DFT results

* TiNbMoAl5 (P4/mmm), neutral Al vacancy (next to 6 Al, 2 Mo, 2 Nb and 2 Ti), 32-atom cell, from the pure elements: DFT (LDA) (remark: doubtful: it includes the strain energy of another functional's geometry) ΔE_f 2.19 eV
* cubic InV4Nb (F-43m, #216), point defect Va_In^×, 24-atom cell, chemical potentials of the pure elements: DFT-PBEsol ΔE_f 4.49 eV
* orthorhombic Cd3PbSSe3 (Pmm2, #25), point defect Pb_S^×, 32-atom cell, chemical potentials of the pure elements: DFT-PBEsol ΔE_f 2.42 eV
* TiTaCo3Cu (R3m), neutral Ti vacancy, 24-atom cell, from the pure elements: optB88-vdW (remark: doubtful: it includes the strain energy of another functional's geometry) ΔE_f 2.53 eV
* trigonal IrBaSbO6 (P312, #149), point defect Vac_O^×, 27-atom cell, chemical potentials of the pure elements: BLYP (remark: doubtful: it includes the strain energy of another functional's geometry) ΔE_f 2.22 eV
* orthorhombic BaClBr (Pnma, #62), point defect Vac_Br^×, 24-atom cell, chemical potentials of the pure elements: DFT-r2SCAN ΔE_f 4.39 eV
* tetragonal YTe2 (P4/nmm, #129), point defect Vac_Te^× (5-fold site), in the yttrium-rich limit, using a cell of 24 atoms: r2SCAN+rVV10 ΔE_f 1.63 eV
* monoclinic ordered Sn0.4375Ge0.5625 (Cm, #8), point defect Vac_Sn^× (site 4 of 7), in the tin-rich limit, using a cell of 48 atoms: DFT (LDA) (remark: doubtful: it includes the strain energy of another functional's geometry) ΔE_f 2.83 eV
* monoclinic Sn4Ag2Ni3Pd3 (P2/m, #10), point defect Vac_Sn^× (site 2 of 2), 24-atom cell, chemical potentials of the pure elements: PET-OMat-S (machine-learned potential) ΔE_f 1.67 eV
* triclinic Ta2Se9 (P-1, #2), point defect Vac_Se^× (site 4 of 9), in the tantalum-rich limit, using a cell of 44 atoms: rev-vdW-DF2 (remark: doubtful: it includes the strain energy of another functional's geometry) ΔE_f 0.04 eV
* TiTa5C3 (R3), neutral Ti vacancy, 36-atom cell, from the pure elements: DFT-PBEsol ΔE_f 5.58 eV
* Pd8AuSn6 (R-3), neutral Sn vacancy, 30-atom cell, from the pure elements: MACE-MPA-0 (machine-learned potential) ΔE_f 2.03 eV
* Ca2Ni2GaC (Immm), neutral Ca interstitial, 24-atom cell, from the pure elements: DFT-r2SCAN ΔE_f 2.54 eV
* trigonal VTi9Si6 (P312, #149), point defect Va_Ti^× (site 2 of 4), 32-atom cell, chemical potentials of the pure elements: DFT-r2SCAN ΔE_f 2.78 eV
* rhombohedral FeBi2TiO6 (R3, #146), point defect Vac_Bi^× (site 2 of 2), 30-atom cell, chemical potentials of the pure elements: DFT-PBEsol ΔE_f 0.14 eV
* rhombohedral InZn3ScO6 (R3m, #160), point defect Vac_O^× (site 4 of 6), 33-atom cell, chemical potentials of the pure elements: DFT-HSE06 (remark: doubtful: it includes the strain energy of another functional's geometry) ΔE_f 6.10 eV
* tetragonal Rh4TiCa2As3 (P-4m2, #115), point defect Rh_i^×, 30-atom cell, chemical potentials of the pure elements: PET-OMAD-S (machine-learned potential) ΔE_f 1.47 eV
* monoclinic ordered Hf0.5Ti0.5SSe (C2/m, #12), point defect Vac_S^×, 36-atom cell, chemical potentials of the pure elements: MACE-MPA-0+D3(BJ) (machine-learned potential) ΔE_f 2.83 eV
* Ag5Cu3 (Cm), neutral Cu vacancy (next to 8 Ag and 4 Cu), 32-atom cell, Cu-rich: DFT-PBEsol ΔE_f 0.88 eV
* tetragonal Ta2La2O5Se2 (I4/mmm, #139), point defect La_i^×, 33-atom cell, chemical potentials of the pure elements: PET-MAD-S 1.6 (machine-learned potential) ΔE_f -1.78 eV
* rhombohedral RuLaBa2O6 (R-3, #148), point defect Co_i^×, 30-atom cell, chemical potentials of the pure elements: BEEF-vdW (remark: not the ground state; doubtful: it includes the strain energy of another functional's geometry) ΔE_f 2.77 eV
* orthorhombic Sn2CuNiPd4 (Pmmm, #47), point defect Pd_Sn^×, 32-atom cell, chemical potentials of the pure elements: PET-OMAD-S (machine-learned potential) ΔE_f 1.16 eV
* trigonal ordered BeCd0.25Zn0.75Te2 (P3m1, #156), point defect Vac_Te^× (site 6 of 8), 48-atom cell, chemical potentials of the pure elements: SevenNet-l3i5 (machine-learned potential) ΔE_f 1.20 eV
* tetragonal MoBe12 (I4/mmm, #139), point defect Be_Mo^×, in the molybdenum-rich limit, using a cell of 52 atoms: DFT-PBEsol ΔE_f 2.92 eV